Calculated properties

[r2SCAN] Ca4RhO6 in R-3c, at 300 K: cubic forces at classical thermal displacements percent of harmonic = 14, four phonon percent of heat carrying phonons scattering = 9, tunnelling percent of conductivity = 12